Calculated properties

## amorphous InGaZnO4 surface carrying 6.9 × 10¹⁴ OH/cm², band of the antisymmetric Hf-Cl stretch of Cl bonded to Hf (one mode per cell) at the reacting site after the step O-H* + O-HfCl3* → (O)2HfCl2* + HCl (earlier: HfCl4 binds at O-H and loses Cl as HCl), cell area 1.2 nm²
rev-vdW-DF2 results
remark: one small patch, and a learned potential made the glass; the product may have lower forms
average length of the stretching bonds: 2.360 angstrom

## diamond cubic Si (space group Fd-3m), Al on Si's site next to Pt on Si's site, in its lowest form at each charge
DD-r2SCAN results
lowest eigenvalue of the elastic dipole tensor in charge state 0 (positive for lattice expansion): -2.1 eV
second-largest principal component of the elastic dipole tensor for charge state 0 (positive if the defect expands the lattice): -0.1 eV
highest principal component of the elastic dipole tensor, P_max (charge state 0, positive for expansion of the host): 8.1 eV

## amorphous indium gallium oxide with an atomic In:Ga ratio of 3:1, O atom (bonded to 4 In; 2.72 Å from the defect) at interstitial H (charge -1; as a hydroxyl; nearest metals In at 2.5 Å, In at 2.5 Å, In at 2.8 Å, In at 3.0 Å and In at 3.3 Å)
LAK on r2SCAN geometries results
remark: such values missed their lab check; a learned potential made the glass; it may ionize in a larger cell; metals trap two of the electrons, and in HSE06 such forms are almost never as stable as charge +1; includes a lasting rearrangement of the glass
¹⁷O C_Q: -1.85 MHz

## amorphous multicomponent oxide with In, Ga and Zn cations in a mole ratio of 1:2:1, Ga atom (bonded to 4 O; 2.93 Å from the defect) (the lower in coupling of 2 such) at an O vacancy holding one H (charge -1; as H on metal; the missing O was bonded to 2 Ga and 1 Zn; nearest metals Ga at 1.4 Å, Ga at 2.1 Å, Zn at 2.6 Å, Ga at 2.9 Å and Ga at 3.1 Å)
LAK on r2SCAN geometries results
remark: such values missed their lab check; a learned potential made the glass; it may ionize in a larger cell; metals trap two of the electrons, and in HSE06 such forms are almost never as stable as charge +1
C_Q (e²qQ/h) of ⁷¹Ga: 10.6 MHz

## (100) surface of MgO, initially bare, where 5.7 O per nm² are each replaced by 2 Cl, recoil ejection of Mg from the surface, individual trajectory of magnesium recoiling perpendicularly outward from 1.42 Å below the slab's highest atom, initial kinetic energy 11.52 eV, 6 Mg–Cl bonds to the surface, 0 K, 1.41 nm² cell
r2SCAN molecular dynamics results
outward z-displacement of Mg at time 125.96 fs: 6.51 angstrom

## CH3CHCHC adsorbed on Pt(111)
rev-vdW-DF2 results
remark: this method missed its lab check
formation energy w.r.t. CH4(g) + H2(g): 3.01 eV

## Si-terminated C54-TiSi2(111) with one Ti atom 1.0 Å below the surface replaced by Sc, axis convention a < b < c
r2SCAN+rVV10 on rescaled rev-vdW-DF2 geometries results
remark: the same calculation in rev-vdW-DF2 missed its lab check on pure metals; the clean surface is partly reconstructed
substitution energy E_sub (Sc on the Ti site, elemental solid reference states): 0.13 eV
energy change on moving the impurity to this site from an equivalent site 4.7 Å below the surface: -0.65 eV

## initially clean SrO-ended tetragonal SrTiO3(001) slab in which 5.0 O nm⁻² have each been replaced by 2 Br, 1.21 nm² surface cell
HSE06//r2SCAN+rVV10 results
remark: a rebuilt layer, which a real surface needn't reach
valence band maximum of the slab's upper half relative to vacuum: -6.52 eV
E_LUMO − E_vac for the upper half of the slab: -2.94 eV